Computed values

## the reaction cyclo[C(CH2CH3)CH2CH2CH2CH2]* → cyclo[C(CH2CH3)CH2CH2CH2CH]* + H* on Ru/Si-terminated CsCl-type RuSi(110)
optB88-vdW//rev-vdW-DF2 results
remark: the same calculation in rev-vdW-DF2 missed its lab check
activation barrier from the adsorbed reactant: 0.41 eV

## TiAl3 (space group No. 139), aluminum vacancy diffusion, self-diffusion, element-rich limits from the pure elements or the onset of spontaneous vacancy formation, other compounds neglected
PBEsol on r²SCAN geometries results
remark: the same calculation in r2SCAN missed its lab check; an upper bound; diffusion in real samples may be far faster
activation energy of diffusion with equilibrium vacancies (Ti-rich): 2.75 eV
activation energy of diffusion with equilibrium vacancies (Al-rich): 3.29 eV